Simulation summary

4H-SiC (space group P6_3mc), substitutional sulfur on the silicon site (SSi), global-minimum configuration found for each charge state by r2SCAN meta-GGA (remark: the same atoms are lower as another defect; not checked against measurements) → trap level Et − Ev (2+/+) 1.51 eV, linear pressure coefficient of ε(+2/+1) − E_VBM 30 meV/GPa, pressure coefficient of the (+2/+1) transition level relative to the conduction band, as depth below the CBM -28 meV/GPa
gas-phase oxidative addition Mo(CH2CHCH2)Cp(CO) + CH3OH → MoH(CH2CHCH2)(CH3O)Cp(CO) by PBE0-D3(BJ)//ωB97X-D3(BJ) (remark: the same calculation in ωB97M-V missed its lab check on activation energies; part of the path wasn't followed, so the barrier may be higher) → Δ‡H at 298 K (singlet PES, referenced to separated reactants) 3.1 kJ mol⁻¹
otherwise H-terminated Si(001)-(2×1) with rebonded SB steps, reaction Si2H6(g) → SiH3* + SiH3* (dissociative adsorption; SiH3 goes to the Si atom and SiH3 to the Ge atom) at two neighbouring rebonded atoms at a step's foot (bare Si and bare Ge), cell cross-section 4.73 nm² parallel to the surface by RPBE//r²SCAN+rVV10 (remark: not checked against measurements) → pre-reaction adsorption energy, negative when bound -0.02 eV, energy change on going from the separated reactants to the product -1.84 eV
aqueous cleavage of the Zn-O bond of Zn(OH)(H2O)2-OZn(OH)(H2O)2 (a cluster model of an oxide of In, Ga, Zn or Sn, such as IGZO or ITO) by HO2⁻ (keeping its O-O bond), pathway with the entering group first bound to the metal, at 1 M etchant with 3 more explicit waters by LC-ωPBE-D3(BJ)/SMD//B3LYP-D4 (remark: this method missed its lab check; the change with temperature is unreliable; the metal has fewer neighbors than in many solids, so may react far more easily than its film; the metal may hold too few waters; ωB97M-V's barriers on metals are below measured ones; forms with a further bridge, which can be much lower, were left out) → per-bond log10 TST rate (rate in s⁻¹) for 1 M etchant at T = 80 °C 9.3
gas-phase ion-pair formation e⁻ + SiH3(StBu) → SiH3⁻ + StBu⁺ (rearranged) + e⁻ by ωB97M-V//ωB97X-D3(BJ) (remark: not checked against measurements) → minimum energy thermochemically required for the reaction at 0 K 8.51 eV
ZnF⁻ + H dissociation channel of electron attachment to an isolated ZnHF molecule by ωB97M-V//ωB97X-D3(BJ) (remark: not checked against measurements) → minimum energy thermochemically required for the reaction at 0 K 1.52 eV
hafnon (HfSiO4), hydrogen at an interstitial site (H_i), charge 0, spin 1/2, about C2 symmetry, nucleus: Hf with 8 O at 2.11 to 2.26 Å, 4.14 Å from the atom with the most spin, mean of 2 alike by DD-PBE0 on HSE06 geometries (remark: this charge is never the stable one) → spin-up minus spin-down electron count in the atom's Voronoi cell 0.007 electrons
uncovered (110) face of molybdenum, Cl atom (bonded to 3 Mo of the surface; one of 3 alike) of the adsorbed product of the step MoCl3* → MoCl2* + Cl* (earlier: MoCl5 dissociates at its bond to Cl, then the fragment gives Cl to the face), surface coverage 0.89 nm⁻² by PBEsol ΔSCF on r²SCAN+rVV10 geometries (remark: its lab check passed, but had no case like this; the product may have lower forms) → Fermi-referenced Cl 2p3/2 XPS binding energy calibrated to a single measured peak 199.40 eV
reaction SnF3Br(g) + e⁻ → SnF2Br(g) + F⁻(g) by CCSD(T)//ωB97X-D3(BJ) (remark: not checked against measurements) → minimum energy thermochemically required for the reaction at 0 K 1.34 eV
β-phase Si3N4(0001) covered by 6.0 OH and 6.0 NH per nm², dicarbonyl(methylcyclopentadienyl)(nitrosyl)molybdenum adsorbed, cell footprint 1.50 nm² by transition-state theory on ωB97M-V//r²SCAN+rVV10 (remark: not checked against measurements; the slab has a lower form) → Arrhenius E_des for intact molecular desorption at 250 °C 0.77 eV, 150 °C rate constant for desorption as the intact molecule, as log10(k/s⁻¹) 8.6, 250 °C rate constant for desorption as the intact molecule, as log10(k/s⁻¹) 10.4, 350 °C rate constant for desorption as the intact molecule, as log10(k/s⁻¹) 11.6, 450 °C rate constant for desorption as the intact molecule, as log10(k/s⁻¹) 12.4
dimerized silicon (100)-(2×1) with one Si–H bond per dimer atom, reaction Si-H* + Si2H6 → Si-SiH3* + SiH4 (ligand exchange on a hydrogen-ended surface), calculated in a cell of 1.18 square nanometers by transition-state theory on HSE06-D3(BJ)//r²SCAN+rVV10 (remark: not checked against measurements) → log10(r/s⁻¹) per free site from the gas at 1 Torr and 100 °C -21.3, log10(r/s⁻¹) per free site from the gas at 1 Torr and 200 °C -16.3, log10(r/s⁻¹) per free site from the gas at 1 Torr and 300 °C -13.1, log10(r/s⁻¹) per free site from the gas at 1 Torr and 400 °C -10.8, log10(k/s⁻¹) from the adsorbed state at 100 °C -17.1, log10(k/s⁻¹) from the adsorbed state at 200 °C -10.8
ZrO2:Mn (Pca2₁, 3.12% cation-site substitution, 1.56% of O sites vacant for charge balance), σ = 0, one Zr31MnO63 SQS supercell, coherent polarization reversal with polar/spacer layer exchange by HSE06 on r²SCAN+rVV10 geometries → calculated energy gap (at the transition state) 3.93 eV
AlN (wurtzite), Gd content 33.3% of cation sites, (0001) layer under equibiaxial strain of +3%, one Al32Gd16N48 special quasi-random cell, domain-wall-free polarity inversion through the h-BN-like layered structure by HSE06 on r²SCAN+rVV10 geometries (remark: not checked against measurements) → polarization reversal barrier 235.1 meV per formula unit
ZrO2:Co (Pca2₁, 6.25% cation-site substitution, 3.12% of O sites vacant for charge balance), zero stress, one Zr30Co2O62 special quasirandom structure (SQS) by HSE06 hybrid DFT (remark: not checked against measurements) → a-axis lattice constant 5.254 Å, unit-cell dimension along the b axis 5.054 Å, lattice constant c 5.103 Å
the reaction Co(tmeda)* → Co* + tmeda* on Co/Si-terminated CoSi(100), tmeda: tetramethylethylenediamine by harmonic transition-state theory on rev-vdW-DF2 (remark: this method missed its lab check on barriers; DFT didn't follow the whole path) → log10(kf/s⁻¹) at 200 °C -1.4, log10(kf/s⁻¹) at 300 °C 1.0, log10(kf/s⁻¹) at 400 °C 2.7, log10 of the reverse rate constant in s⁻¹ at 300 °C, per site at unit coverages 4.7
the first transition state in the aqueous cleavage of the Sn-O bond of Sn(OH)3-OSn(OH)3 (a cluster model of SnO2) by HF, 2 further explicit waters, etchant at 1 mol/L, a path on which the metal first binds the new group; at this point: Sn-F forms and H transfer by B3LYP-D4/C-PCM → Sn–O_LG distance (LG: leaving group) 2.082 Å, imaginary frequency (absolute value) 62 1/cm, forming Sn–F bond distance 2.830 Å, ∠(incoming group···central atom–leaving group) 74 degrees
ordered Hf0.5Zr0.5O2 (space group Pc), substitutional copper on the hafnium site (CuHf), total magnetic moment 2 μB for q = -1 and 1 μB for q = -2 by HISS (remark: such values missed their lab check) → full width at half maximum of the emission band at 0 K for electron capture at charge -1 0.59 eV
romarchite (SnO), oxygen vacancy defect (VO), charge +2, atom: Sn with 3 O at 2.12 to 2.18 Å, 2.4 Å from the defect by PBEsol ΔSCF on r²SCAN geometries (remark: such values missed their lab check, which had only other elements; less sure, as charge may have moved towards the hole) → Sn 3d BE shift vs. pristine crystal 0.36 eV
clean (110) facet of W, reaction Hf(MeCp)2Me(OMe) → C14H19HfO* + H* (by C-H scission; Hf(MeCp)2Me(OMe) = methoxo(methyl)bis(methylcyclopentadienyl)hafnium) at a full inhibitor layer of trimethoxy(propyl)silane (bound by Si(nPr)(OMe)3 → SiC5H13O2* + CH2O* + ½ H2; 2.0 per nm²), 1.48 nm² surface unit cell, gas-phase pressure of 10 Pa by transition-state theory on r²SCAN+rVV10 (remark: not checked against measurements; a product has no bond to the surface, and might desorb; the reference layer relaxed to a lower form; with estimated vibrations) → common logarithm of the rate coefficient for the reverse process (per second) at 250 °C 3.9
high-temperature V3O5 by rev-vdW-DF2 (remark: open d shells are described poorly without a U) → nearest-neighbor O-O distance 2.600 Å, minimum O-V distance 1.839 Å, nearest-neighbor V-V distance 2.775 Å
an O vacancy in amorphous In-Ga oxide (In:Ga = 1:1), mean over 4 sites with 2 In + 1 Ga around the O site by HSE06 hybrid DFT (remark: a learned potential made the glass; not checked against measurements; the RPA puts such levels lower in energy; some of its traps are shallow in r2SCAN, and may ionise in a larger cell) → trap depth Ec − Et (2+/0) 0.27 eV, energy of the conduction band minimum relative to the (+2/0) transition level, after any downhill hop at each charge 0.23 eV, depth of the +2/0 charge-transition level below the conduction-band minimum, same site for both charge states 0.27 eV
OsAl (space group Pm-3m), hydrogen trapped by the osmium vacancy, 1 Os and 4 Al around the H atom, energy to form the vacancy counted, H2 gas as the H source, removed Os placed in a pure Os reservoir by r2SCAN meta-GGA (remark: not checked against measurements) → solution energy without ZPE correction 1.31 eV, zero-point-corrected energy of solution ΔE_sol 1.37 eV
elementary step HBr* → Br* + H* on the Al-terminated (110) surface of γ-phase TiAl by r²SCAN+rVV10//rev-vdW-DF2 (remark: not checked against measurements; the slab's lower magnetic state isn't used) → surface reaction energy ΔE, each adsorbate in its own cell -1.83 eV
m-HfO2(100) surface (P21/c phase), with water at a chemical potential of -1.0 eV from a free molecule's energy at 0 K, lowest termination found by r²SCAN+rVV10 (remark: this method missed its lab check) → surface energy 1.09 J/m²
amorphous multicomponent oxide with In, Ga and Zn cations in a mole ratio of 5:1:6, O atom (neighbours Ga at 1.85 Å (which has 4 O), In at 2.03 Å (5 O), In at 2.18 Å (5 O); 2.85 Å from the defect) at an O vacancy holding one H (charge +1; as H on metal; the missing O was bonded to 3 In; nearest metals In at 2.1 Å, In at 2.3 Å, In at 2.6 Å, In at 2.9 Å and In at 3.3 Å) by r2SCAN meta-GGA (remark: not checked against measurements; a learned potential made the glass; without the cell's charged background, about 0.2 eV higher per unit of positive charge; with the core hole its sign may differ) → O 1s BE shift (initial state only) vs. mean O BE of the defect-free film 0.18 eV, O 1s BE shift (initial state only, same atom, defective minus pristine) 0.44 eV
Cu (space group Fm-3m), atomic H adsorbate on the (100)-oriented surface, surface: vicinal (9 -1 1), unreconstructed, step direction: [011], terrace width: 11.4 Å, coverage: 1 H per 7.6 Å of step, site: terrace center, Cu neighbors: 2 (terrace) by DFT (PBEsol) (remark: not checked against measurements; on a coarse k-mesh; may be a saddle) → energy relative to the most stable mid-terrace site 0.17 eV
NH2NH* dissociation to NH2N* + H* at the (10-11) surface of ruthenium by rev-vdW-DF2 → dTS(N-H), breaking bond 1.34 Å, ν_imag of the transition state (magnitude, slab frozen) 1080 1/cm, net Bader charge of the adsorbate at the transition state -0.36 e, ZPE correction to Ea,fwd -0.25 eV
an isolated pair of neutral P and Ta atoms, lowest electronic state found, relative to the separate atoms by scalar-relativistic ωB97M-V (remark: not checked against measurements; lacks spin-orbit coupling, which matters here) → interatomic potential at 1.5 Å 10.46 eV, interatomic potential at 1.6 Å 4.553 eV, interatomic potential at 1.8 Å -1.706 eV, interatomic potential at 2 Å -3.745 eV
glassy InGaZnO4, Zn atom (neighbours O at 1.99, 2.01, 2.08 and 2.08 Å; nearest metal Ga at 2.86 Å; 2.27 Å from the defect) at an O vacancy (charge +2; the missing O was bonded to 1 Ga and 2 Zn; nearest metals Zn at 2.3 Å, Zn at 3.0 Å, Ga at 3.4 Å, Zn at 3.5 Å and Ga at 3.6 Å) by r2SCAN meta-GGA (remark: such values missed their lab check; a learned potential made the glass; includes a lasting rearrangement of the glass) → QCC C_Q for Zn-67 -17.4 MHz, asymmetry parameter η of the electric field gradient tensor 0.55
amorphous Ga2O3, metal with a share of the trapped electrons at an O vacancy (charge 0) by HSE06 on r²SCAN geometries (remark: such values missed their lab check; a learned potential made the glass; some sites include a lasting rearrangement of the glass) → site-averaged magnitude of the ⁷¹Ga NMR quadrupolar coupling C_Q (33 such Ga sites) 23.6 MHz, minimum magnitude of C_Q(⁷¹Ga) over 33 such Ga sites 11.9 MHz, greatest absolute value of e²qQ/h (C_Q) for ⁷¹Ga among 33 such sites occupied by gallium 35.1 MHz, 1σ variability of the ⁷¹Ga QCC magnitude (C_Q) among 33 Ga sites 6.2 MHz, size of the quadrupole coupling C_Q of ⁷¹Ga (mean over the 22 sites where it's bonded to 3 O) 25.4 MHz, size of the quadrupole coupling C_Q of ⁷¹Ga (mean over the 10 sites where it's bonded to 4 O) 20.9 MHz
dissociation step P2* → 2P* on the Si-terminated t-WSi2(112) surface by harmonic transition-state theory on rev-vdW-DF2 (remark: this method missed its lab check on barriers; the surface itself rearranges) → log10(kf/s⁻¹) at 200 °C 9.2, log10(kf/s⁻¹) at 300 °C 9.8, log10(kf/s⁻¹) at 400 °C 10.3, log10 of the reverse rate constant in s⁻¹ at 300 °C, per site at unit coverages 7.4
amorphous SiO2 film on a β-Ga2O3(010) substrate, O atom (bonded to 1 Si at 1.59 Å and 1 Ga at 1.82 Å with an angle of 157°; 1.0 Å into the β-Ga2O3 from the interface) in a stack by r²SCAN ΔSCF on HSE06 geometries (remark: atoms' shifts narrowly missed their lab check; one small model of the interface) → O 1s photoemission peak shift on the binding-energy scale, measured from the mean position inside the β-Ga2O3 -0.83 eV